Calculated properties

compound; symmetry; case; functional; formation enthalpy [eV]
La2YLuO6; P21/c; neutral Y vacancy, 40-atom cell, from the pure elements; PET-OMat-S+D3(BJ) (machine-learned potential); 13.36
Sc3PtC; Imma; neutral scandium vacancy (VSc) (15-fold site), 30-atom cell, from the pure elements; DFT (PBEsol); 3.44